DFT results

an O vacancy near the interface of GeO2 on Ge(001), 0.4 Å into the amorphous GeO2 from interface 1, at a site bonded to 2 Ge / HSE06 (remark: one site in one model; one charge is only metastable; not converged with the cell's size; this method missed its lab check) / Fermi level above the amorphous GeO2 VBM at which charge states +2 and 0 have equal formation energy: 3.25 eV / E_CBM(a-GeO2) − ε(+2/0): 1.94 eV